H-terminated Si(100)-(2×1), one H per surface dimer atom, HfCl4 adsorbed, 1.18 nm² cell; rev-vdW-DF2//r²SCAN+rVV10 (remark: not checked against measurements); molecular adsorption energy (negative if bound) -0.42 eV